Formula  Symmetry  Method  Mean density of states in a window of roughly ±0.2 eV centred on EF [states/eV per atom]  Fermi-surface average of vF [10⁵ m/s]
GaInSb2  R-3m, rhombohedral  r2SCAN+SOC  0.526  8.918